Crystal	Symmetry	Case	Theory	Remark	Result
In3PAs2	Imm2	-	PBEsol	-	density 5.334 g/cm³; mean distance to the nearest neighbour 2.578 Å; lattice constant a 4.256 Å; lattice constant b 12.77 Å; lattice constant c 6.017 Å; mean distance from P to its 4 nearest neighbours 2.558 Å
ordered InP0.5Sb0.25As0.25	P-4m2, no. 115	periodic 1/1 multilayer	PET-OMat-S (machine-learned potential)	-	volume 30 Å³ per atom
ordered ReMoSSe2.5Te0.5	P3m1, no. 156	periodic 2/2 multilayer	PBE+D3(BJ)	-	energy of formation -0.4 eV per atom
WSeTe	-	sheet, two layers, turned 180°, Te over Se	rVV10	doubtful	ionization potential 5.4 eV
GaSe	-	isolated sheet, bilayer, one layer rotated by 180°, Se directly above Se	PBE+D3(BJ)	-	binding energy of the two layers 0.196 J/m²
CsLuS2	R-3m, no. 166	-	LAK	-	energy of formation -2.1 eV per atom
ordered In0.25Ga0.25Al0.5As0.75Sb0.25	P21, no. 4	periodic 2/2 multilayer	PBEsol	-	density 4.755 g/cm³; mean distance to the nearest neighbour 2.506 Å; lattice constant a 5.896 Å; lattice constant b 5.886 Å; lattice constant c 11.78 Å; β of the conventional cell 90.24 °
Mn3Cu3Sn2	P-3m1, no. 164	periodic 2/2 multilayer	PBE	-	energy of formation 0.1 eV per atom
ordered Mg0.5Zn0.25Cd0.25Te	P-4m2, no. 115	periodic 1/1 multilayer	PET-MAD-S 1.6+D3(BJ) (machine-learned potential)	-	volume 32 Å³ per atom
FeHgSb2	P-3m1, no. 164	-	PET-OMat-S (machine-learned potential)	-	energy of formation 0.1 eV per atom
NbSiC2	P63mc	-	PET-OMAD-S (machine-learned potential)	-	bulk modulus 192 GPa
PbSnSSe	Pmm2	-	PBE	-	bulk modulus 40 GPa
ScGaAlBP4	Pm, no. 6	periodic 1/1 multilayer	PBE	doubtful	hole mass (harmonic mean over directions) 0.869 m_e
PtS2	-	isolated sheet, bilayer, 0° twist, S atop Pt	r²SCAN	-	electron affinity 4.8 eV
BiSbSe2Te	-	sheet, two layers, parallel, Se over Te	PBE0@PBE	-	calculated band gap 1.5 eV
AuPd2	P-3m1	-	r²SCAN	-	density of states within about 0.4 eV of the Fermi level 0.983 states/eV per atom
ordered In0.5Al0.5Sb0.25As0.25P0.5	Pmm2, no. 25	periodic 1/1 multilayer	LDA	-	volume 25 Å³ per atom
ordered Cd0.5Zn0.5S	P3m1, no. 156	-	MACE-MPA-0 (machine-learned potential)	-	volume 23 Å³ per atom
WSiC2	P63mc, no. 186	-	LDA	-	volume 11 Å³ per atom
InTe	-	isolated sheet, 2L, parallel orientation, Te eclipsing Te	PBE+D3(BJ)	-	calculated smallest direct gap 1.264 eV
FeRuSiP	Pm	1 + 1 superlattice	PBEsol	-	energy of formation -0.6 eV per atom
ordered K0.5Li0.5Ta0.5Nb0.5O3	R3, no. 146	periodic 2/2 multilayer	HSE06@PBE	-	calculated band gap 4.6 eV
BaSrMnWO6	R-3m, no. 166	periodic 2/2 multilayer	PBEsol	-	density 7.162 g/cm³; mean distance to the nearest neighbour 2.126 Å; lattice constant a 5.686 Å; lattice constant c 27.81 Å; mean distance from Ba to its 12 nearest neighbours 2.868 Å; mean distance from Sr to its 12 nearest neighbours 2.817 Å
Mg2LiAu	Fm-3m	1 + 1 superlattice	PBEsol	-	density of states within about 0.4 eV of the Fermi level 0.324 states/eV per atom